First-principles data

LDA gives the point defect Mg_{Sb} in Sb2Se2Te (R-3m, rhombohedral) (1 in 14) a calculated widest band gap in the vicinity of the Fermi level of 0.367 eV and a calculated energy of the lowest unoccupied state relative to the highest occupied state of 0.000 eV.

PBEsol predicts that the point defect Cs_{Ba} (12-fold site) in Ba2Ta2O7 (barium tantalum oxide) (Cmcm, orthorhombic) (1 in 8) (remark: doubtful: the moment doesn't fit the electron count, so bands are partly filled on this k-mesh) has a total spin moment per cell of 0.569 μB and a highest spin moment of any atom of 0.042 μB.

r²SCAN gives the point defect Au_{Ni} (next to 12 Ni) in Ru-Ni-Cu compound Ru2Ni3Cu2 (R-3m, rhombohedral) (16.7% Au) (remark: doubtful) a total spin moment per cell of 2.427 μB.

r²SCAN gives the point defect N_{i}^{×} in Sr-Ca-Ir-Pd compound Sr2Ca6IrPd (Fm-3m, cubic) (40-atom cell) a largest displacement magnitude among host-lattice atoms of 0.375 angstrom.

PBEsol predicts that the ordered Cd0.5Zn0.5S0.5Se0.5 (010) surface (Pm, monoclinic) (10.1 Å film) has a surface energy per unit area of 0.33 J/m².

r²SCAN gives the (11-20) surface of Ag-Al compound Ag5Al (P-3m1, trigonal) (8.7 Å film) a surface energy per unit area of 1.07 J/m².

r²SCAN gives the point defect Hf_{Ga} (site 2 of 2) in monoclinic gallium(III) sulfide (Cc, monoclinic) (1 in 12) a total spin moment per cell of 1 μB and a highest spin moment of any atom of 0.285 μB.

PBEsol predicts that the point defect W_{Ni}^{×} (next to 4 Mo and 8 W) in ordered W1.5Mo1.5Ni (P4mm, tetragonal) (32-atom cell) has a density of states within about 0.4 eV of the Fermi energy of 0.851 states/eV per atom.